DFT results

PET-OMAD-S (machine-learned potential) gives CMo3N3Ti [P3m1] (-0.8% biaxial strain in the (0001) plane) a mean atomic volume of 10 Å3/atom.
PET-MAD-S 1.6 (machine-learned potential) predicts that CSi3 [P3m1] has a mean atomic volume of 15 Å3/atom.
PET-OMat-S (machine-learned potential) gives Ge5HfN8 [I-4] a mean atomic volume of 12 Å3/atom.
DFT (LDA) predicts that intermetallic MgLiSn [F-43m] has a mean atomic volume of 20 Å3/atom.